Computed values

[DFT (r2SCAN)] orthorhombic nickel copper germanide (Ni3CuGe2) (space group No. 74): 3d-projected local density of states at the Fermi level per eV per nickel atom = 0.52, 3d-projected local density of states at the Fermi level per eV per copper atom = 0.11, 4s-projected local density of states at the Fermi level per eV per germanium atom = 0.072, 4p-projected local density of states at the Fermi level per eV per germanium atom = 0.29
[DFT (r2SCAN)] rhombohedral Sc4PtZnGa2 intermetallic (space group No. 166): real part of the dielectric function at 633 nm = 2.1, Im(ε) at 633 nm = 17
[r2SCAN+rVV10] rhombohedral strontium nickel germanide (Sr2NiGe) (space group No. 160): plasma frequency ω_p = 2.89 eV, root-mean-square Fermi velocity = 3.40 ×10⁵ m/s, ρ_0 × λ = 24.3 ×10⁻¹⁶ Ω m², smallest intraband plasma frequency = 1.03 eV, ω_p,max = 3.47 eV, ρλ product along the best axis = 17.5 ×10⁻¹⁶ Ω m²
[r2SCAN + SOC] C9H12Cl2N4 (space group P-1): valence-band spin splitting = 0.00 meV, valence-band spin-splitting constant = 0.00 eV Å, spin splitting Δ_CB = 0.00 meV, linear spin-splitting coefficient of the conduction band = 0.00 eV Å
[DFT (r2SCAN)] Ti5PtZn2 (space group I4/mmm): closest Ti–Pt contact distance = 2.74 Å, minimum Ti–Ti interatomic distance = 2.74 Å, minimum Zn–Zn interatomic distance = 2.74 Å
[DFT (r2SCAN)] tetragonal MgSn4 intermetallic (space group No. 139): DOS at E_F with SOC = 0.21 per eV per atom
[hybrid DFT (HSE06)] Ag2MgTiSe4 (space group I-4): theoretical smallest direct band-gap energy E_g,dir = 2.40 eV, theoretical band gap with SOC = 2.01 eV
[r2SCAN+U] orthorhombic NiSbO(PO4)2 (space group No. 62): CBM effective mass = 4.70 m₀
[DFT (r2SCAN)] orthorhombic Ir5CuZn6 intermetallic (space group No. 65): plasma frequency ω_p = 5.07 eV, root-mean-square Fermi velocity = 5.15 ×10⁵ m/s, ρ_0 × λ = 11.5 ×10⁻¹⁶ Ω m², smallest intraband plasma frequency = 4.22 eV, ω_p,max = 5.95 eV, ρλ product along the best axis = 9.17 ×10⁻¹⁶ Ω m²
[DFT (r2SCAN)] tetragonal Ti2TaFe3 intermetallic (space group No. 123): density of electronic states at ε_F = 0.49 per eV per atom
[r2SCAN shifted to the HSE06 gap] trigonal thallium yttrium molybdenum oxide (TlYMo2O8) (space group No. 164): static refractive index n(0) = 1.88, high-frequency dielectric constant ε_∞ = 3.55, n at 589 nm = 1.93, birefringence in the long-wavelength limit = 0.042, 589 nm birefringence = 0.041, Abbe number (ν_d) = 27
[r2SCAN+rVV10] orthorhombic H2SeO4 (space group No. 19): Se-site V_zz = -8.92 ×10²¹ V/m², quadrupole asymmetry parameter for selenium = 0.62